Computed values

Be6NiZn (R-3m), (11-20) surface, 9.2 Å film; hybrid DFT (HSE06); E_vac − EF: 5.10 eV
La3 N1 Zn1 (R-3c), (11-20) surface, 14.1 Å film; hybrid DFT (HSE06); E_vac − EF: 2.15 eV
TaNbMo2 (P4/mmm), (110) surface, 4.5 Å film; DFT (PBEsol); E_vac − EF: 4.55 eV
Sb6S4Se2Te3, neutral Sb vacancy (site 5 of 6) in a sheet, 30-atom cell; DFT (LDA) (remark: doubtful); E_vac − EF: 4.76 eV
Sc2SbS (R-3m), (11-20) surface, 9.5 Å film; DFT (LDA); E_vac − EF: 3.99 eV
Ga1 Ni2 S3 (Cc), (010) surface, 16.2 Å film; hybrid DFT (HSE06); E_vac − EF: 5.62 eV
CoNi (P-3m1), (10-11) surface, 4.1 Å film; hybrid DFT (HSE06) (remark: doubtful: the cells may be in different spin or electronic states, so their differences needn't come from the stated change); E_vac − EF: 4.05 eV
Cr5 Mn1, (100) film, about 13 Å thick ({100} on the underlying cubic axes); DFT (LDA) (remark: doubtful: the run may have ended in a false, metastable or unconverged electronic or spin state); E_vac − EF: 3.56 eV
B2 P1 Sb1 (R3m), (11-20) surface, 5.2 Å film; DFT (r2SCAN); E_vac − EF: 5.51 eV
Ag2 Pt3 (I4/mmm), (110) surface, 5.9 Å film; DFT (PBEsol); E_vac − EF: 5.22 eV
Mg1 Ti5 (P-6m2), (11-20) surface, 7.3 Å film; hybrid DFT (HSE06); E_vac − EF: 3.44 eV
Hf4In2BN (P-3m1), (10-10) surface, 14.4 Å film; hybrid DFT (HSE06); E_vac − EF: 3.72 eV
Al1 La1 Zn1 (Pnma), (001) surface, 11.2 Å film; r²SCAN+SOC; E_vac − EF: 2.83 eV
S2 Sc3 Te2 (C2/m), (110) surface, 10.7 Å film; MS-PBEl; E_vac − EF: 4.06 eV
Ta2NbWC4 (P4mm), (110) surface, 6.6 Å film; hybrid DFT (HSE06); E_vac − EF: 3.67 eV
LaPdCuSn2 (P4/nmm), (100) surface, 9.0 Å film; hybrid DFT (HSE06); E_vac − EF: 4.16 eV
Fe1 Pt2 W1 (P4/mmm), (110) surface, 3.8 Å film; r²SCAN+rVV10; E_vac − EF: 4.88 eV
Al3 Au3 La1 (Pmmn), (100) surface, 8.8 Å film; DFT (r2SCAN); E_vac − EF: 4.06 eV
P1 S4 Sc4 (I4/m), (110) surface, 11.5 Å film; DFT (LDA); E_vac − EF: 4.00 eV
Nb1 Te5 (Cmcm), sheet, 2 layers; r²SCAN+SOC; E_vac − EF: 4.18 eV
N2 Y3 (R-3m), (11-20) surface, 6.9 Å film; GAM; E_vac − EF: 2.90 eV
In1 Sb2 Se1 (R3m), sheet, 2 layers; rVV10 (remark: doubtful); E_vac − EF: 5.37 eV
Nb1 Ta3 V1 (C2/m), (100) surface, 13.2 Å film; r²SCAN+SOC; E_vac − EF: 3.68 eV
TiTaSi, (100) film, about 11 Å thick (on the ordered crystal's own axes), with Hf for the outermost Ti; MS0; E_vac − EF: 4.01 eV